DFT results

1. InGaSe2S (Cmc21, No. 36): rev-vdW-DF2 net magnetization 0.0 μ_B/atom
2. Ag3Au3Ge10P12 (R3m, No. 160), (10-10) facet: DFT-r2SCAN (remark: may be polar) surface energy σ 0.8 J/m2